## clean Si(001)-2×1, reaction SiH2(g) → SiH2* (addition to dangling bonds; the Si atom bridges the two sites) at neighbouring atoms of two dimers in one row (bare Si and bare Si), 2.36 nm² cell
r²SCAN+rVV10 results
Si-Si distance at the transition state (a bond that the reaction forms, shorter of two): 2.35 Å
Si-Si distance at the transition state (a bond that the reaction forms, longer of two): 2.89 Å
minimum possible magnitude of the imaginary frequency at the saddle point: 201 cm-1

## Si-terminated C54-TiSi2(111) with one Ti atom 1.0 Å below the surface replaced by C, axes a < b < c, C relaxes off the site
RPBE on rescaled rev-vdW-DF2 geometries results
remark: the same calculation in rev-vdW-DF2 missed its lab check on pure metals; the clean surface is partly reconstructed; reference state: metastable, as a structure with a displaced host atom lies lower
E_segr from a like site at 4.7 Å depth to this site (negative if exothermic): -1.94 eV

## amorphous In-Ga-Zn oxide (In:Ga:Zn = 3:1:1), O atom (bonded to 1 In, 1 Ga and 1 Zn; to 2 In and 2 Zn without the defect; 3.49 Å from the defect) at interstitial H (charge -1; as a hydroxyl; nearest metals Zn at 2.5 Å, Ga at 2.5 Å, Zn at 2.5 Å, In at 2.6 Å and In at 2.8 Å)
LAK on r²SCAN geometries results
remark: such values missed their lab check; a learned potential made the glass; it may ionize in a larger cell; metals trap two of the electrons, and in HSE06 such forms are almost never as stable as charge +1; includes a lasting rearrangement of the glass
C_Q(¹⁷O): 4.18 MHz

## reactant complex of the gas-phase protolysis Rh(acac)(cod) + HCOOH → Rh(HCOO)(cod) + Hacac, singlet; Hacac: acetylacetone (enol), acac: acetylacetonate, cod: 1,5-cyclooctadiene
ωB97X-D3(BJ) results
scissile Rh–O bond distance: 2.05 Å
Rh-O Mayer bond order (bond broken by the reaction): 0.58
scissile H–O bond distance: 1.00 Å
H-O Mayer bond order (bond broken by the reaction): 0.90
distance between the Rh and O atoms that become bonded in the reaction: 4.06 Å
Rh-O Mayer bond order (bond formed by the reaction): 0.00

## MoSi2 (molybdenum disilicide) (I4/mmm), C11b structure, under a constant hydrostatic pressure of 8 GPa, in tension along [001], other stresses relaxed, stress and strain counted from the hydrostatic state
DFT-r2SCAN results
true tensile stress at 1% strain: 5.39 GPa
true tensile stress at 2.5% strain: 12.7 GPa
true tensile stress at 5% strain: 23.0 GPa
true tensile stress at 7.5% strain: 30.9 GPa
true tensile stress at 10% strain: 36.5 GPa

## an intermediate of the gas-phase ligand exchange Ir(acac)(CO)2 + AlCl3 → IrCl(CO)2 + Al(acac)Cl2, singlet, with both the old and the new bonds; acac: acetylacetonate
r²SCAN-D4//ωB97X-D3(BJ) results
remark: not checked against measurements
H − H(separated reactants) at 298 K: -124.1 kJ/mol

## interstitial O near the interface of amorphous Al2O3 on amorphous InGa3Zn2O8, 0.9 Å into the amorphous InGa3Zn2O8 from interface 2, bonded to 1 Al + 1 In + 1 O at charge +2, bonded to 1 Ga + 1 In + 1 Zn at charge -2
DFT-HSE06 results
remark: one site in one model; a metastable level; includes a wider rearrangement of the stack; the defect moves or rebonds away from this site; not converged with the cell's size; its depth differs with its charge; this method missed its lab check; includes rebonding
unrelaxed trap level (-1 → -2, initial-state geometry) above the valence band top of amorphous InGa3Zn2O8: 3.09 eV
relaxation energy after the vertical transition from charge -1 to -2: 1.97 eV
ΔQ (-1/-2): 6.6 amu^½ Å

## Zr2Al2O7 in the amorphous state, reaction Al-O + NH3 → Al-NH2 + H-O of one molecule with one Al-O bond, at one 1.85 Å bond picked for a low transition state, with the attacked Al bonded to 5 O, and the leaving O to 1 Al and 3 Zr at angles of 91°, 101° and 110° to the bond
PBE0-D3(BJ) on r²SCAN+rVV10 geometries results
remark: barely checked against measurements; a learned potential made the glass; other bonds change too; probably about 0.2 eV too low, to judge by coupled cluster on molecules; the search is unsure in glasses with a metal; the attacked bond doesn't fully break
transition-state energy relative to the gas-phase molecule and pristine glass: 0.99 eV
activation energy Ea from the lowest-energy pre-reaction state at the bond: 1.41 eV